Simulation summary

Task: estimate the r²SCAN molecular dynamics result for one impact of a neutral 25 eV F atom on freestanding monolayer h-BN (incident along the normal, aimed at a point 0.1 Å from the highest B atom, on a line that passes 0.10 Å from B at the top and 1.38 Å from N at the top, slab at 0 K) (remark: one trajectory, not a mean).
Answer: max. F depth relative to the highest host atom (positive below, negative above) -0.82 Å, minimum projectile–B distance along the trajectory 0.92 Å, minimum projectile–N distance along the trajectory 1.70 Å, energy of the most energetic B recoil in the target 15.61 eV and energy of the most energetic N recoil in the target 2.50 eV